DFT results

1. ordered BeZn$_{2.5}$Hg$_{1.5}$Te$_5$ in Pm, No. 6: PBEsol enthalpy of formation -0.27 eV atom⁻¹
2. CsCdCl$_2$Br in P4/mmm, No. 123, neutral missing bromine atom (v$_{Br}$), 40-atom cell, from the pure elements: HSE06 (remark: doubtful: it includes the strain energy of another functional's geometry) E$_f$ 2.55 eV
3. Fr$_2$TaCl$_6$ in Fm$\bar{3}$m, No. 225, sulfur replacing chlorine (S$_{Cl}$), 1 in 24: PBEsol density of states within about 0.4 eV of the Fermi energy 0.699 states/eV per atom
4. ordered In$_{0.75}$Ga$_{0.25}$P$_{0.5}$Sb$_{0.5}$ in Pm, No. 6, neutral missing indium atom (v$_{In}$) (site 1 of 3), 32-atom cell: PBEsol density of states within about 0.4 eV of the Fermi energy 0.188 states/eV per atom
5. Pt4Sn in Imma: PBEsol cell volume per atom 16.2 Å³ per atom
6. Ba2ThCu2Se5 in C2/m, neutral Cu-on-Se antisite (site 1 of 3), 30-atom cell: HSE06 calculated largest energy gap near the Fermi level 1.404 eV, calculated energy gap between occupied and unoccupied states 0.000 eV
7. Sc$_4$Te$_4$Se in C2/m, No. 12, bromine replacing tellurium (Br$_{Te}$) (5-fold site), 1 in 12: MACE-MPA-0 (machine-learned potential) energy of substitution 0.02 eV
8. alpha-vanadium pentoxide: RS-DDH calculated largest energy gap near the Fermi level 3.742 eV, calculated energy gap between occupied and unoccupied states 3.742 eV; vs experiment: band gap = 2.3 eV
9. Ba$_6$PdAu$_2$Ag in R3, No. 146, neutral palladium-on-gold antisite (Pd$_{Au}$) (7-fold site), 30-atom cell, from the pure elements: vdW-DF2 (remark: doubtful: it includes the strain energy of another functional's geometry) E$_f$ -0.01 eV
10. Mg$_2$Sc$_6$O in Fm$\bar{3}$m, No. 225: HSE06 calculated VBM–CBM gap 0.00 eV
11. Mo2CrS2Se4 in P3m1, As substituting for Se (site 2 of 4), 1 in 16: LDA (remark: doubtful: it includes the strain energy of another functional's geometry) energy of substitution 2.56 eV
12. AlBN$_2$ in Pc, No. 7: r2SCAN enthalpy of formation -1.27 eV atom⁻¹
13. Ca2Zn3Ga4Al in P-4m2, neutral Ca interstitial, 30-atom cell, from the pure elements: r2SCAN E$_f$ 2.58 eV
14. Sc$_8$Ge$_3$BiTe$_4$ in R$\bar{3}$m, No. 166, silicon replacing germanium (Si$_{Ge}$), 1 in 6: MGGAC density of states within about 0.4 eV of the Fermi energy 0.231 states/eV per atom
15. (311)-oriented alpha-chromium surface, 6.4 Å film: PBEsol vacuum work function 4.28 eV; vs experiment: Cr (Im-3m): work function = 4.38 eV (298 K, surface abraded in Ar, relative to Hg at 4.52 eV, contact potential difference)
16. HfTi$_2$SiO$_8$ in P2, No. 3, neutral missing oxygen atom (v$_{O}$) (next to 1 Si and 2 Ti), 24-atom cell: r2SCAN net spin magnetization integrated over the cell 2 Bohr magnetons, maximum local spin moment 0.722 Bohr magnetons
17. MnRuSe2 in P-4m2: PBEsol+DMFT largest long-lived d-shell local moment in the paramagnetic state 2.870 Bohr magnetons, largest instantaneous d-shell magnetic moment 3.263 Bohr magnetons
18. Zr2SeS in Pc: r2SCAN reflectance at 589 nm 46.47 %, real part of the complex refractive index at 589 nm 3.309, extinction coefficient k at 589 nm 2.482
19. LiH$_2$N in C2/c, No. 15, 2D sheet, 1 layer: rVV10 (remark: doubtful: two programs disagree under rVV10) calculated VBM–CBM gap 2.74 eV
20. Ni2GaS3 in Cc: PBEsol density of states within about 0.4 eV of the Fermi energy 0.753 states/eV per atom
21. Hf4GeC2S in P-6m2, neutral C interstitial, 32-atom cell, from the pure elements: HSE06 (remark: doubtful: it includes the strain energy of another functional's geometry) E$_f$ 1.02 eV
22. InB$_5$N$_4$As$_2$ in Cm, No. 8, neutral missing boron atom (v$_{B}$) (site 2 of 5), 36-atom cell, from the pure elements: SG4 (remark: doubtful: it includes the strain energy of another functional's geometry) E$_f$ -1.41 eV
23. HfZr$_2$MoN$_4$ in P3m1, No. 156, neutral missing hafnium atom (v$_{Hf}$), 32-atom cell: r²SCAN+SOC density of states within about 0.4 eV of the Fermi energy 0.412 states/eV per atom
24. beta-LaYbS$_3$: PBEsol bulk modulus 82 GPa